At the RPBE level, manganese cluster containing 6 atoms, supported on titanium(0001) (lowest-energy geometry found, no chemical reaction with the support) (remark: the same calculation in r2SCAN+rVV10 missed its lab check; a larger cell may hold a lower, longer shape; the slab's magnetism may be an artefact; a cluster changed between flat and heaped in this method; its magnetic state differs between methods) shows an energy to detach one atom as an isolated adatom of 0.35 eV.

At the rev-vdW-DF2 level, a supported 3-atom Mg cluster on hydroxylated m-HfO₂(1̄11) bearing 2.3 terminal and 2.3 bridging OH groups per square nanometre (lowest-energy geometry found, no chemical reaction with the support) (remark: the same calculation in r2SCAN+rVV10 missed its lab check; may include a change of the surface itself) shows an energy to detach one atom as an isolated adatom of 0.28 eV.

At the PBEsol level, a 3-atom Cu cluster on θ-TaN(0001) with a full layer of NH in the sites of the next N (lowest-energy geometry found, no chemical reaction with the support) (remark: the same calculation in r2SCAN+rVV10 missed its lab check; rests on an intact structure that is metastable against reacting with the surface; an idealized termination) shows an energy to detach one atom as an isolated adatom of 0.92 eV.

At the PBEsol level, magnesium cluster containing 5 atoms, supported on molybdenum(110) (lowest-energy geometry found, no chemical reaction with the support) (remark: the same calculation in r2SCAN+rVV10 missed its lab check; a larger cell may hold a lower, longer shape) shows an energy to detach one atom as an isolated adatom of 0.19 eV.

According to r2SCAN+rVV10, Fe_5 cluster on 1L-MoSe₂ (lowest-energy geometry found, no chemical reaction with the support) (remark: this method missed its lab check; rests on an intact structure that is metastable against reacting with the surface) has an energy to detach one atom as an isolated adatom of 1.70 eV and an energy to split into adsorbed clusters of 3 and 2 atoms of 3.07 eV.

According to r2SCAN+rVV10, a 6-atom Au cluster on Si(111), with one CH3 on each top Si atom (lowest form found, unreacted with the surface) (remark: this method missed its lab check; may include a change of the surface itself; an atom lies within the surface; includes the cost of raising sunken adatoms to the surface; the intact adatom is only metastable; a larger cell may hold a lower, longer shape; rests on an intact structure that is metastable against reacting with the surface; the program warned about an electronic state) has an energy to detach one atom as an isolated adatom of 2.84 eV.

According to rev-vdW-DF2, a 5-atom iron cluster supported on β-Si₃N₄(101̄0) bearing 4.5 NH₂ and 4.5 NH per square nanometre (lowest-energy geometry found, no chemical reaction with the support) (remark: the same calculation in r2SCAN+rVV10 missed its lab check; may include a change of the surface itself; an atom lies within the surface; rests on an intact structure that is metastable against reacting with the surface; a cluster changed between flat and heaped in this method; the flat form isn't level) has an energy to detach one atom as an isolated adatom of 2.84 eV.